Computed values

Zn4Cu (I4/mmm), on the lattice of Pt4Cu by r2SCAN → mean distance to the nearest neighbour 2.686 Å, mean distance from the Zn site to its 12 nearest neighbours 2.757 Å
Sn3Mo4Sc4Ge (I4mm), on the lattice of Sc4Nb4Sn3Ge by r2SCAN → mean distance to the nearest neighbour 2.777 Å, mean distance from the Mo site to its 12 nearest neighbours 3.018 Å
K2Cd2OSe2 (C2/m), +3% biaxial strain in the (010) plane, other dimensions held by HSE06 → mean distance to the nearest neighbour 2.513 Å, shortest distance from O to its first shell of neighbours 2.134 Å, longest distance from O to its first shell of neighbours 2.134 Å
InAgTe2 (I-42d), -2.4% biaxial strain in the (100) plane, other dimensions held by HSE06 → mean distance to the nearest neighbour 2.763 Å, shortest distance from In to its first shell of neighbours 2.775 Å, longest distance from In to its first shell of neighbours 2.776 Å
tetragonal Ni3Ta, -3.6% biaxial strain in the (001) plane, other dimensions held by r2SCAN → mean distance to the nearest neighbour 2.453 Å, shortest distance from Ta to its first shell of neighbours 2.453 Å, longest distance from Ta to its first shell of neighbours 2.539 Å
Al4RhLaSi2 (P4/mmm), on the lattice of SrRhAl4Si2 by r2SCAN → mean distance to the nearest neighbour 2.559 Å, mean distance from the La site to its 16 nearest neighbours 3.342 Å
CuW7 (C2/m), on the lattice of W7Ag by r2SCAN → mean distance to the nearest neighbour 2.729 Å, mean distance from the Cu site to its 14 nearest neighbours 2.931 Å
HgNa2Se2 (I4/mmm), +1.6% biaxial strain in the (001) plane, other dimensions held by r2SCAN → mean distance to the nearest neighbour 2.675 Å, shortest distance from Na to its first shell of neighbours 3.039 Å, longest distance from Na to its first shell of neighbours 3.061 Å